transition-state theory on r2SCAN+rVV10 gives the reaction O-H* + O-BCl2* → (O)2BCl* + HCl (later ligand exchange; following O-H* + BCl3 → O-BCl2* + HCl; the grafted B is bonded to one O of the surface) on SiO2(101) surface (α-cristobalite) bearing 4.9 OH/nm² as single silanols (cell cross-section 1.63 nm² parallel to the surface) (remark: this method missed its lab check on barriers) a log10 of the rate constant of crossing the barrier in s⁻¹ (100 °C) of 1.0, a log10 of the rate constant of crossing the barrier in s⁻¹ (200 °C) of 3.0, a log10 of the rate constant of crossing the barrier in s⁻¹ (300 °C) of 4.3 and a log10 of the rate constant of crossing the barrier in s⁻¹ (400 °C) of 5.2.
transition-state theory on HSE06-D3(BJ)//r2SCAN+rVV10 gives the etch step (*Ge)SiCl3 + *Ge-Cl → *Ge-*Ge + SiCl4(g) (SiCl4 leaving, with a neighbour's Cl; once the site has reacted with 2 Cl2; Ge in place of three of the site's Si neighbours) on mono-Cl-terminated Si(100)-(2×1) (one Cl bonded to each dimer atom) (simulation cell with a 1.18 nm² cross-section parallel to the surface) (remark: r2SCAN+rVV10 missed its lab check on barriers; includes the strain of a crowded layer) a log10 of the rate constant of crossing the barrier in s⁻¹ (25 °C) of 5.3, a log10 of the rate constant of crossing the barrier in s⁻¹ (250 °C) of 8.7 and a log10 of the rate constant of crossing the barrier in s⁻¹ (600 °C) of 10.5.